Calculated properties

We ran rVV10 on RhLiF4 (Cmmm, orthorhombic) and found that its G_H is 26.26 GPa, its VRH-averaged elastic modulus E is 69.30 GPa, its Poisson's ratio ν_H in the Hill approximation is 0.320, its polycrystalline longitudinal sound velocity is 4.688 km/s and its polycrystalline shear wave velocity is 2.414 km/s.
We ran DFT-PBEsol on SnCa3Te4 (I-42m, tetragonal) and found that its G_H is 1.41 GPa, its VRH-averaged elastic modulus E is 4.15 GPa, its elastic stiffness c11 is 28.29 GPa, its elastic stiffness c12 is 25.51 GPa and its elastic stiffness c13 is 25.62 GPa.
When Mg4STe2Se (Pm) is calculated with DFT-PBEsol, the G_H is 13.81 GPa, the VRH-averaged elastic modulus E is 37.39 GPa, the highest zone-center phonon frequency of the computed cell is 326.9 1/cm, the alloy formation enthalpy from the Amm2 parent compounds Mg4STe3 and Mg4SSe3 is 15.30 meV/atom, the Poisson's ratio ν_H in the Hill approximation is 0.353 and the polycrystalline longitudinal sound velocity is 4.252 km/s.
We ran DFT-PBEsol on V2YLaO8 (I-4m2, tetragonal) and found that its G_H is 41.46 GPa, its VRH-averaged elastic modulus E is 112.0 GPa, its highest zone-center phonon frequency of the computed cell is 891.9 1/cm, its alloy formation enthalpy from the I41/amd parent compounds YVO4 and LaVO4 is 15.64 meV/atom, its Poisson's ratio ν_H in the Hill approximation is 0.351 and its polycrystalline longitudinal sound velocity is 6.324 km/s.
When Li2InBS4 (I-4) is calculated with DFT-PBEsol, the G_H is 23.32 GPa, the VRH-averaged elastic modulus E is 60.79 GPa, the elastic stiffness c11 is 76.40 GPa, the elastic stiffness c12 is 30.03 GPa and the elastic stiffness c13 is 45.56 GPa.
When Ga5PAs4 (I-4) is calculated with GFN1-xTB (tight binding), the G_H is 30.33 GPa, the VRH-averaged elastic modulus E is 77.62 GPa, the elastic stiffness c11 is 93.48 GPa, the elastic stiffness c12 is 38.50 GPa, the elastic stiffness c13 is 44.44 GPa and the elastic stiffness c33 is 86.91 GPa.
We ran PET-OMAD-S (machine-learned potential) on Al3In2As5 (I-4m2, tetragonal) and found that its G_H is 29.60 GPa, its VRH-averaged elastic modulus E is 76.54 GPa, its elastic stiffness c11 is 109.7 GPa, its elastic stiffness c12 is 27.54 GPa, its elastic stiffness c13 is 48.38 GPa and its elastic stiffness c33 is 86.72 GPa.
When FeCo3B2 (Fmm2) is calculated with MACE-MPA-0 (machine-learned potential), the G_H is 131.5 GPa, the VRH-averaged elastic modulus E is 332.6 GPa, the highest zone-center phonon frequency of the computed cell is 518.6 1/cm, the Poisson's ratio ν_H in the Hill approximation is 0.265, the polycrystalline longitudinal sound velocity is 7.138 km/s and the polycrystalline shear wave velocity is 4.039 km/s.
We ran MACE-MPA-0+D3(BJ) (machine-learned potential) on SrMgTi2O6 (Fm-3m) and found that its G_H is 98.38 GPa, its VRH-averaged elastic modulus E is 250.9 GPa, its highest zone-center phonon frequency of the computed cell is 884.8 1/cm, its Poisson's ratio ν_H in the Hill approximation is 0.275, its polycrystalline longitudinal sound velocity is 8.546 km/s and its polycrystalline shear wave velocity is 4.759 km/s.
We ran DFT-PBEsol on B4P2AsSb (P3m1, trigonal) and found that its G_H is 114.2 GPa, its VRH-averaged elastic modulus E is 269.4 GPa, its elastic stiffness c11 is 294.5 GPa, its elastic stiffness c12 is 84.71 GPa, its elastic stiffness c13 is 30.02 GPa and its elastic stiffness c33 is 384.0 GPa.
When Tl2KRbBr4 (P2/m, monoclinic) is calculated with PET-MAD-S 1.6 (machine-learned potential), the G_H is 6.92 GPa, the VRH-averaged elastic modulus E is 18.15 GPa, the highest zone-center phonon frequency of the computed cell is 117.0 1/cm, the Poisson's ratio ν_H in the Hill approximation is 0.312, the polycrystalline longitudinal sound velocity is 2.337 km/s and the polycrystalline shear wave velocity is 1.222 km/s.
When Ga2Ag2PtPd3 (I4mm, tetragonal) is calculated with SevenNet-l3i5 (machine-learned potential), the G_H is 29.74 GPa, the VRH-averaged elastic modulus E is 83.35 GPa, the highest zone-center phonon frequency of the computed cell is 213.0 1/cm, the alloy formation enthalpy from the P4/mmm parent compounds Pt2AgGa and Pd2AgGa is 3.084 meV/atom, the Poisson's ratio ν_H in the Hill approximation is 0.402 and the polycrystalline longitudinal sound velocity is 3.991 km/s.
When Ga3AlP2Bi2 (P3m1, trigonal) is calculated with PET-MAD-S 1.6 (machine-learned potential), the G_H is 30.83 GPa, the VRH-averaged elastic modulus E is 77.99 GPa, the elastic stiffness c11 is 96.55 GPa, the elastic stiffness c12 is 38.62 GPa, the elastic stiffness c13 is 26.45 GPa and the elastic stiffness c33 is 122.4 GPa.
We ran PET-OMAD-S (machine-learned potential) on La2TaNbSe8 (C2) and found that its G_H is 15.13 GPa, its VRH-averaged elastic modulus E is 41.08 GPa, its Poisson's ratio ν_H in the Hill approximation is 0.358, its polycrystalline longitudinal sound velocity is 3.285 km/s, its polycrystalline shear wave velocity is 1.545 km/s and its elastic-constant Debye temperature T_D is 175.1 K.
When TlAlGa4Ni6 (I4/mmm, tetragonal) is calculated with MACE-MPA-0 (machine-learned potential), the G_H is 30.04 GPa, the VRH-averaged elastic modulus E is 84.15 GPa, the elastic stiffness c11 is 208.8 GPa, the elastic stiffness c12 is 83.22 GPa, the elastic stiffness c13 is 131.9 GPa and the elastic stiffness c33 is 159.2 GPa.
We ran PET-OMAD-S (machine-learned potential) on TiSe (P-6m2, hexagonal) and found that its G_H is 87.97 GPa, its VRH-averaged elastic modulus E is 212.2 GPa, its elastic stiffness c11 is 192.6 GPa, its elastic stiffness c12 is 60.07 GPa, its elastic stiffness c13 is 81.00 GPa and its elastic stiffness c33 is 277.2 GPa.
When B3Al2P2Sb3 (R3m, rhombohedral) is calculated with PET-MAD-S 1.6 (machine-learned potential), the G_H is 61.30 GPa, the VRH-averaged elastic modulus E is 150.3 GPa, the elastic stiffness c11 is 184.3 GPa, the elastic stiffness c12 is 48.50 GPa, the elastic stiffness c13 is 38.21 GPa and the elastic stiffness c33 is 203.6 GPa.
We ran DFT-PBEsol on SnCaKRbO4 (P2/m, monoclinic) and found that its G_H is 49.63 GPa, its VRH-averaged elastic modulus E is 124.5 GPa, its highest zone-center phonon frequency of the computed cell is 511.8 1/cm, its alloy formation enthalpy from the P2/m parent compounds K2CaSnO4 and Rb2CaSnO4 is -11.79 meV/atom, its Poisson's ratio ν_H in the Hill approximation is 0.255 and its polycrystalline longitudinal sound velocity is 5.636 km/s.
When NbW4Ta2 (R-3m, rhombohedral) is calculated with PET-OMat-S (machine-learned potential), the G_H is 80.52 GPa, the VRH-averaged elastic modulus E is 217.5 GPa, the elastic stiffness c11 is 345.3 GPa, the elastic stiffness c12 is 189.1 GPa, the elastic stiffness c13 is 193.1 GPa and the elastic stiffness c33 is 345.5 GPa.
When Ni6YP4 (P-6m2, hexagonal) is calculated with SevenNet-l3i5 (machine-learned potential), the G_H is 51.60 GPa, the VRH-averaged elastic modulus E is 141.9 GPa, the elastic stiffness c11 is 272.0 GPa, the elastic stiffness c12 is 164.0 GPa, the elastic stiffness c13 is 144.1 GPa and the elastic stiffness c33 is 261.1 GPa.
We ran PET-OMAD-S (machine-learned potential) on Be2PN3 (Cmc21, orthorhombic) and found that its G_H is 174.3 GPa, its VRH-averaged elastic modulus E is 413.6 GPa, its Poisson's ratio ν_H in the Hill approximation is 0.186, its polycrystalline longitudinal sound velocity is 11.84 km/s, its polycrystalline shear wave velocity is 7.352 km/s and its elastic-constant Debye temperature T_D is 1216 K.
When Zn3Cd4Se7 (R3m, rhombohedral) is calculated with Stillinger-Weber (force field), the G_H is 30.01 GPa, the VRH-averaged elastic modulus E is 77.03 GPa, the elastic stiffness c11 is 110.7 GPa, the elastic stiffness c12 is 41.58 GPa, the elastic stiffness c13 is 33.80 GPa and the elastic stiffness c33 is 95.83 GPa.
When NiAu2Ba (R-3m, rhombohedral) is calculated with MACE-MPA-0 (machine-learned potential), the G_H is 21.38 GPa, the VRH-averaged elastic modulus E is 56.16 GPa, the elastic stiffness c11 is 100.2 GPa, the elastic stiffness c12 is 37.52 GPa, the elastic stiffness c13 is 26.22 GPa and the elastic stiffness c33 is 77.00 GPa.
When Li2MgSiSe4 (Pmn21, orthorhombic) is calculated with PET-MAD-S 1.6 (machine-learned potential), the G_H is 14.31 GPa, the VRH-averaged elastic modulus E is 37.80 GPa, the Poisson's ratio ν_H in the Hill approximation is 0.321, the polycrystalline longitudinal sound velocity is 4.018 km/s, the polycrystalline shear wave velocity is 2.064 km/s and the elastic-constant Debye temperature T_D is 239.9 K.
We ran MACE-MPA-0 (machine-learned potential) on ZnNi2Sb (Fm-3m, cubic) and found that its G_H is 12.58 GPa, its VRH-averaged elastic modulus E is 36.50 GPa, its elastic stiffness c11 is 125.9 GPa, its elastic stiffness c12 is 121.0 GPa, its elastic stiffness c44 is 31.13 GPa and its Poisson's ratio ν_H in the Hill approximation is 0.450.
We ran PET-OMat-S (machine-learned potential) on RhMoNbTa (P4mm, tetragonal) and found that its G_H is 70.32 GPa, its VRH-averaged elastic modulus E is 190.1 GPa, its elastic stiffness c11 is 315.1 GPa, its elastic stiffness c12 is 185.6 GPa, its elastic stiffness c13 is 149.9 GPa and its elastic stiffness c33 is 323.9 GPa.
When Al2In3P5 (I-4m2, tetragonal) is calculated with GFN1-xTB (tight binding), the G_H is 28.00 GPa, the VRH-averaged elastic modulus E is 74.11 GPa, the elastic stiffness c11 is 113.2 GPa, the elastic stiffness c12 is 41.06 GPa, the elastic stiffness c13 is 58.14 GPa and the elastic stiffness c33 is 88.54 GPa.
We ran MACE-MPA-0 (machine-learned potential) on InAu3AgLa (R3m, rhombohedral) and found that its G_H is 15.03 GPa, its VRH-averaged elastic modulus E is 42.33 GPa, its highest zone-center phonon frequency of the computed cell is 182.8 1/cm, its Poisson's ratio ν_H in the Hill approximation is 0.408, its polycrystalline longitudinal sound velocity is 2.816 km/s and its polycrystalline shear wave velocity is 1.111 km/s.
When Ti4S7O (P1, triclinic) is calculated with MACE-MPA-0 (machine-learned potential) (remark: doubtful), the G_H is 15.30 GPa, the VRH-averaged elastic modulus E is 37.28 GPa, the Poisson's ratio ν_H in the Hill approximation is 0.218, the polycrystalline longitudinal sound velocity is 3.840 km/s, the polycrystalline shear wave velocity is 2.305 km/s and the elastic-constant Debye temperature T_D is 276.2 K.
We ran PET-MAD-S 1.6 (machine-learned potential) on Zr2PdN (P63/mmc) and found that its G_H is 52.83 GPa, its VRH-averaged elastic modulus E is 142.1 GPa, its elastic stiffness c11 is 230.8 GPa, its elastic stiffness c12 is 97.30 GPa, its elastic stiffness c13 is 118.1 GPa and its elastic stiffness c33 is 251.3 GPa.
When AlGa2In2As5 (I-4m2, tetragonal) is calculated with PET-OMat-S (machine-learned potential), the G_H is 31.24 GPa, the VRH-averaged elastic modulus E is 78.94 GPa, the elastic stiffness c11 is 103.7 GPa, the elastic stiffness c12 is 21.98 GPa, the elastic stiffness c13 is 41.52 GPa and the elastic stiffness c33 is 83.40 GPa.
When TaZrVO6 (P42nm, tetragonal) is calculated with PET-OMat-S (machine-learned potential), the G_H is 79.57 GPa, the VRH-averaged elastic modulus E is 210.9 GPa, the elastic stiffness c11 is 254.3 GPa, the elastic stiffness c12 is 174.2 GPa, the elastic stiffness c13 is 142.2 GPa and the elastic stiffness c33 is 402.8 GPa.